Simulation summary

Ga vacancy with added 3 H near the interface of Al2O3 on As-terminated In0.5Ga0.5As(001), at a depth of 5.4 Å in In<sub>0.5</sub>Ga<sub>0.5</sub>As, measured from interface 1 between its upper As-terminated (001) face and Al<sub>2</sub>O<sub>3</sub> / DFT-r2SCAN (remark: one site in one model; this method missed its lab check) / relaxed As-H bond length, charge 0 1.523 Å / harmonic As-H stretch wavenumber, charge state 0 2052 1/cm / anharmonic As-H stretch wavenumber, charge state 0 1925 1/cm / harmonic As-D bond-stretching wavenumber, charge state q = 0 1461 1/cm / ν<sub>anh</sub>(As-D), charge 0 1398 1/cm